{"formula": "Ti2SiGe", "sg": "C2/m", "xc": "RPBE", "remark": "without LO-TO splitting", "top zone-centre optical mode [1/cm]": 360}
{"formula": "ilmenite-type cadmium metastannate", "case": "(0001) in-plane biaxial strain of -1%", "xc": "PBEsol", "strain energy Es [meV per atom]": 2.539, "mean in-plane stress σ∥ (positive = tensile) [GPa]": -2.965}
{"formula": "MgZnSn2O6", "sg": "R3", "case": "(0001) in-plane biaxial strain of +2%", "xc": "rigid-ion Morse (force field)", "strain energy Es [meV per atom]": 9.444, "mean in-plane stress σ∥ (positive = tensile) [GPa]": 6.525}
{"formula": "Ti3SiSe8", "sg": "C2/m", "xc": "GFN1-xTB (tight binding)", "DOS within ~0.4 eV of EF [states/eV per atom]": 1.116, "polycrystalline shear modulus in the Voigt-Reuss-Hill approximation [GPa]": 48.30, "Young's modulus (Voigt–Reuss–Hill average) [GPa]": 118.3}